Simulation summary

RbSbSe2 (space group P-1)
functional: HSE06
calculated least direct gap: 2.29 eV

CsDyW₂O₈ (space group C2/c)
functional: r²SCAN+rVV10
volume: 13.5 Å³ per atom

FeNi₂(1 1 0) surface (space group Immm)
functional: r2SCAN
surface energy: 2.19 J/m²

AgAl₃As₂Te₂ (space group P4̄m2)
functional: HSE06
volume: 26.6 Å³ per atom

Co2B (space group I4/mcm), (211) surface
functional: BEEF-vdW, on RPBE's structures
adsorption energy of O by BEEF-vdW: -0.64 eV

Ti₅Te₄ (space group I4/m)
functional: PBEsol
density: 6.70 g/cm³
energy above competing phases: -76 meV/atom
states at Fermi level: 0.75 per eV per atom

Ca₂Zr₃O₈ (space group C2/m)
functional: r2SCAN
energy of formation: -3.57 eV per atom

calcite-type SrCO₃
functional: HSE06
energy of formation: -2.34 eV per atom
measured: SrCO3 (Pnma): formation enthalpy -1218.4 kJ/mol (298 K)